DFT results

[DFT (LDA)] PdNi₅ (Cmmm): net moment = 0.57 μB/atom
[r²SCAN+D3(BJ)] TeSe₂ (C2/m), -1% [001] uniaxial strain: lattice constant a = 8.136 Å, lattice constant b = 3.953 Å, lattice constant c = 5.282 Å, density = 5.588 g/cm³, mean distance to the nearest neighbour = 2.542 Å, shortest distance from Se to its first shell of neighbours = 2.395 Å